1. the (32-51) twin boundary in hcp Hf: RPBE (remark: not checked against measurements) work of separation (W_sep) 2.70 J m-2
2. isolated neutral Se–Y atom pair, pair energy minus the sum of the isolated-atom energies, lowest state found: scalar-relativistic ωB97M-V (remark: not checked against measurements) pair potential V(r) at r = 1.3 Å 50.87 eV, pair potential V(r) at r = 1.4 Å 33.76 eV, pair potential V(r) at r = 1.5 Å 21.80 eV, pair potential V(r) at r = 1.6 Å 13.34 eV, pair potential V(r) at r = 1.8 Å 2.973 eV, pair potential V(r) at r = 2 Å -1.961 eV
3. Si-H bond oxidation by H2O2 in water (SiGe cluster model SiH2(GeH3)-H), microsolvated by 3 additional H2O, c(etchant) = 1 mol/L, oxidation in multiple steps: r2SCAN-D4/SMD//B3LYP-D4 (remark: this method missed its lab check; in ωB97M-V/SMD it lies below a neighboring minimum, so is no barrier from that side) ΔG‡(TS1) relative to separated reactants (Si–O formation + 2 H transfers, 25 °C) 81.9 kJ mol⁻¹
4. (0001) surface of β-Si3N4 bearing 6.0 OH and 6.0 NH per nm², after 0.7 OH per nm² were replaced by Cl, periodic surface cell, 1.50 nm² in area: HSE06//r2SCAN+rVV10 (remark: the starting surface has a lower form) ΔE_vac vs. the unmodified surface (referenced to the potential deep in the slab) -0.05 eV
5. CdS (F-43m), intrinsic stacking fault on (111), repeated every 47 Å: DFT-r2SCAN (remark: not checked against measurements; a shift away from the gap comes only from the repetition) calculated narrowing of the energy gap Eg -0.003 eV, ΔE_VBM (E_VBM minus that of the perfect crystal) 0.006 eV, CBM shift relative to the perfect crystal 0.010 eV
6. layer of (100)-oriented o-Hf0.5Zr0.5O2 with an amorphous SiO2 underlayer, Si atom (bonded to 3 O at 1.61 to 1.64 Å and 1 Si at 2.46 Å; 1.2 Å from the defect's centre; 5.5 Å into the amorphous SiO2 from the interface) at an O vacancy (charge 0; 4.6 Å into the amorphous SiO2 from the interface) in a stack: HSE06 ΔSCF (remark: atoms' shifts narrowly missed their lab check; one small model of the interface; the alloy is an ordered stand-in; the frozen core made Si's shifts 12% too large in test molecules) Si 2p chemical shift relative to the same atom in the absence of the defect -0.37 eV
7. amorphous ternary oxide containing indium and zinc in a mole ratio of 1 to 2, Zn atom (bonded to 4 O at 1.90 to 2.05 Å), sample 2, generated by quenching, no defect introduced: LAK on r2SCAN geometries (remark: such values missed their lab check; a learned potential made the glass) electric quadrupole interaction constant C_Q(⁶⁷Zn) -21.1 MHz
8. amorphous ternary oxide containing indium and gallium in a mole ratio of 1 to 5, metal atom (of those within 4 Å) whose 1s level changes most at interstitial H (charge +1): HSE06 on r2SCAN geometries (remark: such values missed their lab check; a learned potential made the glass; some sites include a lasting rearrangement of the glass) average magnitude of C_Q(⁷¹Ga) over 7 such Ga sites 20.4 MHz, ⁷¹Ga nuclear quadrupole coupling constant C_Q (smallest absolute value, 7 sites with Ga in that position) 15.6 MHz, ⁷¹Ga nuclear quadrupole coupling constant C_Q (largest absolute value, 7 sites with Ga in that position) 25.6 MHz, standard deviation (1σ) of the magnitude of the ⁷¹Ga quadrupolar coupling constant C_Q over 7 sites where that atom is Ga 3.6 MHz, size of the quadrupole coupling C_Q of ⁷¹Ga (mean over the 4 sites where it's bonded to 4 O) 20.5 MHz, size of the quadrupole coupling C_Q of ⁷¹Ga (mean over the 3 sites where it's bonded to 5 O) 20.3 MHz
9. bond-scission step acac(ad) → CH3C(O)CHC(CH2)O(ad) + H(ad) on the Ru(10-15) facet, acac: acetylacetonate: harmonic transition-state theory on rev-vdW-DF2 (remark: this method missed its lab check on barriers) log10(kf/s⁻¹) at 200 °C 9.1, log10(kf/s⁻¹) at 300 °C 9.7, log10(kf/s⁻¹) at 400 °C 10.2, log10 of the backward rate constant in site⁻¹ s⁻¹ at 300 °C and unit coverages 6.3
10. CsCl-type LiAg (Pm-3m, cubic): DFT-r2SCAN length of lattice vector a 3.144 Å; vs lab value: a = 3.169 Å (CsCl type)
11. Cl substituting for Si at the coincidence interface of B20 CoSi(001) with Ti(0001), one solute atom per 1.15 nm², matched at 6:15 surface cells, rotated by 0°, Ti strained by 3.4% and -0.5%: DFT-r2SCAN (remark: not checked against measurements; an idealized interface, with no sites tried inside the Ti; the partner has distorted; a lower structure may exist; a lower, rearranged form isn't counted; the host has moments that may be an artifact; the interface was relaxed in a higher electronic state; the conductor would break within itself first) free-surface segregation energy from a substitutional site in bulk CoSi (negative if bound) (solute on the Ti fracture surface) -6.43 eV
12. isolated neutral O–Pd atom pair, head-on impact, CM-frame energies, lowest electronic state obtained: scalar-relativistic r2SCAN (remark: not checked against measurements) r_min(E = 1 eV) 1.407 Å, r_min(E = 3 eV) 1.350 Å, r_min(E = 10 eV) 1.229 Å, r_min(E = 30 eV) 1.062 Å, r_min(E = 100 eV) 0.841 Å, r_min(E = 300 eV) 0.647 Å
13. H interstitial close to the Si(110)/SiO2 interface, 0.2 Å into the Si from interface 1, bonded to 1 Si at charge +1, bonded to 1 Si at charge -1: DFT-HSE06 (remark: one site in one model; one charge is only metastable; this method missed its lab check; includes rebonding) vertical CTL (0 → +1) referenced to the Si VBM 0.12 eV, structural relaxation energy after vertical charging, q = 0 to q = +1 1.28 eV, ΔQ (+1/0) 6.0 amu^½ Å
14. reaction CoHCl(g) + e⁻ → CoH(g) + Cl⁻(g): B2GP-PLYP-D3(BJ)//ωB97X-D3(BJ) (remark: not checked against measurements; spin-contaminated; an electronic state is unsure) thermodynamic threshold energy at 0 K 0.95 eV
15. O at the Cu(111)/h-BN interface (coherent, 2 BN layers), one solute atom per 0.66 nm², with BN strained 0.7% and 0.7% to fit a 1:1 surface-cell match at 0° rotation: rev-vdW-DF2 (remark: not checked against measurements; an idealized interface, with no sites tried inside the BN) ΔE_seg for the lowest-energy segregation site, bulk Cu interstitial reference (negative = attractive) -1.84 eV
16. amorphous SiO2 film surface with an areal OH density of 4.1/nm², (cyclopentadienyl)tris(dimethylamido)hafnium adsorbed on a full inhibitor layer of pivalic acid (bound by tBuCOOH + OH* → C5H9O2* + H2O; 2.8 per nm²), less one molecule per cell,, 1.45 nm² of surface per supercell: HSE06-D3(BJ)//r2SCAN+rVV10 (remark: not checked against measurements; one patch of a glass that a learned potential made; the slab has a lower form) energy of molecular adsorption, with negative values meaning bound -1.07 eV
17. a free-standing (101) film of 8 cation layers cut from polar orthorhombic (Pca21) Hf0.5Zr0.5O2, polar axis c, Hf and Zr in alternate planes, at +3% biaxial strain, bare: r2SCAN on r2SCAN+rVV10 geometries (remark: not checked against measurements) bulk energy difference ΔE (equally strained parent crystal minus unstrained monoclinic P21/c) 106.5 meV per cation
18. a free-standing (110) film of 2 cation layers cut from non-polar orthorhombic (Pbcn) HfO2, indexed on a 4.9 × 5.7 × 5.2 Å cell, bare: r2SCAN+rVV10 (remark: not checked against measurements; the k-mesh can miss a band edge) ionisation energy I (mean of top and bottom faces) 7.06 eV, χ (mean of both faces) 1.93 eV, calculated band-gap energy (counting any surface states) 5.13 eV
19. GaF3(01-12) at its fivefold site, reaction Ga(hfac)2* + F* → Ga vacancy + GaF(hfac)2(g) at a top Ga atom (originally bonded to 5 F), 2.01 nm² cell: rev-vdW-DF2//r2SCAN+rVV10 (remark: not checked against measurements; a state may be metastable) energy to desorb the etch product 2.67 eV
20. amorphous ternary oxide containing indium and gallium in a mole ratio of 1 to 1, In atom (bonded to 5 O at 2.07 to 2.23 Å) (the higher in coupling of 2 such), sample 3, generated by quenching, no defect introduced: r2SCAN with semicore states (remark: such values missed their lab check, which had only other elements; a learned potential made the glass) quadrupole coupling constant C_Q of ¹¹⁵In 376 MHz
21. clean (111) surface of copper, C atom (bonded to 3 H and I) of intact adsorbed CH3I, surface coverage 1.14 nm⁻²: r2SCAN ΔSCF on r2SCAN+rVV10 geometries (remark: its lab check passed, but had no case like this) Fermi-referenced C 1s XPS binding energy calibrated to a single measured peak 284.27 eV
22. gas-phase Co(CO)2(NH3)⁺ production via e⁻ + Co(CO)2(NO)(NH3) → Co(CO)2(NH3)⁺ + NO + 2e⁻: B2GP-PLYP-D3(BJ)//ωB97X-D3(BJ) (remark: not checked against measurements) thermodynamic threshold energy at 0 K 7.50 eV
23. H/Si(001)-(2×1) with ε∥ = +3.0%, reaction Si2H6(g) + H* → SiH3* + SiH4(g) (exchange with a surface group; the molecule's Si atom gives one of its own H atoms to the leaving group, and takes the surface's) at a surface Si atom, slab model with a 2.51 nm² lateral cell: ωB97M-V//r2SCAN+rVV10 with a CCSD(T) cluster correction (remark: not checked against measurements) transition-state energy relative to the adsorbed state 1.97 eV, transition state energy with respect to the isolated reactants 1.47 eV, reverse reaction barrier relative to the adsorbed product state 2.10 eV, effective energy barrier including the desorption step (largest climb from any state to any later state) 1.97 eV
24. amorphous AlOF, reaction Al(C2H5)2* + F* + Zn(C2H5)2(g) → Al(C2H5)3* + ZnF(C2H5)(g) at a top Al atom (originally bonded to 4 F and 2 O), in a rebuilt form of the surface, 1.39 nm² cell: ωB97M-V//r2SCAN+rVV10 (remark: not checked against measurements; a state may be metastable; one site of one small amorphous model) reaction energy for uptake of the ligand 3.16 eV
25. rutile TiO2 with 2 Ga for Ti and 2 interstitial H in 8 formula units, lowest arrangement found, stress-free, space group P1: r2SCAN+rVV10 (remark: not checked against measurements) effective number of nearest neighbors around Ga 6, maximum deviation of gallium from its ideal crystallographic position 0.04 Å, maximum deviation of oxygen from its ideal crystallographic position 0.25 Å, average H bond length 0.984 Å, smallest nearest-neighbor distance around H 0.982 Å, effective number of nearest neighbors around H 1
26. reaction TiCl(NH2)3(g) + e⁻ → Ti(NH2)3⁺(g) + Cl(g) + 2e⁻: B2GP-PLYP-D3(BJ)//ωB97X-D3(BJ) (remark: not checked against measurements) thermodynamic threshold energy at 0 K 10.89 eV
27. gas-phase EI fragmentation pathway MgHCl + e⁻ → MgH + Cl⁺ + 2e⁻: ωB97M-V//ωB97X-D3(BJ) (remark: not checked against measurements) thermodynamic threshold energy at 0 K 17.93 eV
28. aluminum (Al) (Fm-3m, cubic), pure shear stress on the (111) plane in the [11-2] direction: RPBE (remark: past the first instability in r2SCAN) true shear stress τ at γ = 17.5% 3.00 GPa, true shear stress τ at γ = 19.6% 3.06 GPa, true shear stress τ at γ = 21% 3.03 GPa, true shear stress τ at γ = 22.8% 2.93 GPa, true shear stress τ at γ = 24.5% 2.76 GPa
29. alpha-Al2O3 (R-3c), Sb on Al's site, charge +2, no free-carrier scattering, 1e20 defects/cm³: PBEsol (partly with r2SCAN force constants) + T-matrix and Boltzmann transport (remark: the same calculation in r2SCAN missed its lab check on dopants that give free carriers) average defect scattering rate of 2 THz phonons from mass contrast alone 1.4 ns⁻¹, average defect scattering rate of 3 THz phonons from mass contrast alone 13 ns⁻¹, average defect scattering rate of 4 THz phonons from mass contrast alone 140 ns⁻¹, average defect scattering rate of 6 THz phonons from mass contrast alone 120 ns⁻¹, average defect scattering rate of 8 THz phonons from mass contrast alone 72 ns⁻¹, average defect scattering rate of 12 THz phonons from mass contrast alone 39 ns⁻¹
30. (110) face of bare molybdenum, ordered monolayer of the carboxylic acid C12H24O2 (R-COOH → RCOO* + ½ H2, R = undecyl): r2SCAN+rVV10 on rev-vdW-DF2 geometries (remark: not checked against measurements; a small difference, which magnifies errors; at one density or more, a carboxylate has bent over, and binds through its carbon too) grafting energy per additional molecule between grafting densities of 3.58 and 4.09 nm⁻² (negative = favourable) -2.6 eV, grafting energy per additional molecule between grafting densities of 4.09 and 4.77 nm⁻² (negative = favourable) -3.4 eV
31. O atom loss from gaseous MoOI2 to form MoI2: PBE0-D3(BJ)//ωB97X-D3(BJ) (remark: not checked against measurements) dissociation energy at 0 K 6.36 eV
32. Au vacancy on Al-terminated fluorite AuAl2(111), non-reconstructed surface, lowest-γ termination: RPBE + transition-state theory with r2SCAN vibrations (remark: the same calculation in r2SCAN missed its lab check on pure metals' adatoms; its lowest form is Al vacancy plus Al on Au's site; a lower path may exist; this ideal face wouldn't be stable in equilibrium) log10 of the surface-defect hopping diffusivity in cm²/s at 300 °C -10.7, log10(δD_s / cm³ s⁻¹) at 100 °C, stoichiometric crystal -33.0, log10(δD_s / cm³ s⁻¹) at 300 °C, stoichiometric crystal -23.8, log10(δD_s / cm³ s⁻¹) at 400 °C, stoichiometric crystal -21.2